Computed values

| formula | space group | system | method | computed energy gap [eV] |
|---|---|---|---|---|
| AlInS3 | Cc | - | DSH | 4.09 |
| H2InI5 | P1 | - | r2SCAN+D4 | 2.70 |
| CdGa4P4Se | R3m | -1% uniaxial strain along [0001] | DD-r2SCANH | 2.27 |
| Zn4TeSeCl4 | C2/m | - | HISS | 0.00 |